| Crystal | Space group | System | Functional | Remark | Interatomic distance of the most elongated Ta-Al neighbor pair at 21% applied shear strain [angstrom] | Interatomic distance of the most elongated Ta-Al neighbor pair at 24.5% applied shear strain [angstrom] |
|---|---|---|---|---|---|---|
| TaAl3 | I4/mmm | D022 structure, in shear on (110) along [1-11], other stresses relaxed | r2SCAN | past the first instability in r2SCAN | 3.235 | 3.316 |